Simulation summary

When a B-vacancy complex (BSi–VSi) in diamond cubic Si (Fd-3m) (charge 0, spin 1/2, about Cs symmetry, nucleus: Si with 4 Si at 2.36 Å, 5.89 Å from the atom with the most spin) is calculated with DFT-HSE06 (remark: the isotropic part lacks core polarization), the principal ²⁹Si hyperfine value (smallest in size) is -10.0 MHz, the principal ²⁹Si hyperfine value (middle in size) is -10.5 MHz and the principal ²⁹Si hyperfine value (largest in size) is -15.0 MHz.

When a vacancy–H defect pair (V_Si–H_i) in α-quartz SiO2 (charge -2, spin 1/2, about C1 symmetry, nucleus: Si with 4 O at 1.60 to 1.68 Å, 3.86 Å from the atom with the most spin) is calculated with DFT-HSE06 (remark: the isotropic part lacks core polarization), the principal ²⁹Si hyperfine value (smallest in size) is -1.38 MHz, the principal ²⁹Si hyperfine value (middle in size) is -1.67 MHz and the principal ²⁹Si hyperfine value (largest in size) is -3.26 MHz.

When the C self-interstitial (C_i) in 4H-SiC (4H polytype, charge -1, spin 1/2, about Cs symmetry, nucleus: Si with 4 C at 1.78 to 1.90 Å, 1.78 Å from the atom with the most spin, the lower in isotropic coupling's size of 2 such) is calculated with DFT-HSE06 (remark: the isotropic part lacks core polarization), the principal ²⁹Si hyperfine value (smallest in size) is 30.7 MHz, the principal ²⁹Si hyperfine value (middle in size) is 30.8 MHz and the principal ²⁹Si hyperfine value (largest in size) is 32.2 MHz.